Computed values

According to WC, monoclinic Mg8 Se16 Si3 Ti1 (Pm) (remark: doubtful: it includes the strain energy of another functional's geometry) has a ΔEf of -1.00 eV atom⁻¹.
According to DFT-PBEsol, rhombohedral Pb2 Se5 Sn1 Zn2 (R3m) has a ΔEf of -0.43 eV atom⁻¹.
According to PET-MAD-S 1.6 (machine-learned potential), Nb2WS2Se4 (P3m1) (remark: doubtful: it includes the strain energy of another functional's geometry) has a ΔEf of -0.91 eV atom⁻¹.
At the DFT-r2SCAN level, cubic As3 Ga2 P1 Sb2 (F-43m) shows a ΔEf of 0.14 eV atom⁻¹.
At the DFT-PBEsol level, AgMnTiSe4 (Imma) shows a ΔEf of -0.61 eV atom⁻¹.
According to SevenNet-l3i5 (machine-learned potential), monoclinic Au1 In4 Pd2 (C2/m) has a ΔEf of -0.37 eV atom⁻¹.
At the MACE-MPA-0 (machine-learned potential) level, TaCd12 (Im-3) shows a ΔEf of 0.13 eV atom⁻¹.
At the DFT (LDA) level, trigonal Al6 Ir1 Nb4 Rh1 (P-3m1) (remark: doubtful: it includes the strain energy of another functional's geometry) shows a ΔEf of -0.61 eV atom⁻¹.
At the MACE-MPA-0 (machine-learned potential) level, trigonal Co2 Fe3 Ni1 (P-3m1) shows a ΔEf of -0.01 eV atom⁻¹.
According to DFT-PBEsol, tetragonal Cu1 Mn1 Rb1 Te2 (I-4m2) has a ΔEf of -0.40 eV atom⁻¹.
At the PET-OMAD-S (machine-learned potential) level, orthorhombic Ba1 Cu1 Lu1 Te3 (Cmcm) shows a ΔEf of -1.10 eV atom⁻¹.
At the DFT-r2SCAN level, orthorhombic I4 Na2 Sn1 (Cmmm) shows a ΔEf of -1.22 eV atom⁻¹.